{"formula": "cuprostibite (Cu2Sb)", "case": "neutral Cu monovacancy (V(Cu)), 2c site (0.25, 0.25, 0.27), under Cu-rich conditions", "xc": "r2SCAN", "energy of formation [eV]": -0.04}
{"formula": "N2 Se3 Tb4", "sg": "No. 12", "case": "neutral Se monovacancy (V(Se)), 2a position, fractional coordinates 0, 0, 0, selenium-rich environment", "xc": "r2SCAN", "energy of formation [eV]": 4.76}